Calculated properties

[PBEsol on HSE06 geometries] wurtzite GaN, Re_Ga center, charge +2, spin 1, about C3v symmetry, nucleus: Ga with 4 N at 1.92 to 2.04 Å, 3.21 Å from the atom with the most spin, mean of 3 alike: ⁶⁹Ga quadrupolar coupling constant C_Q = 30.3 MHz, local spin population from Voronoi analysis = 0.016 electrons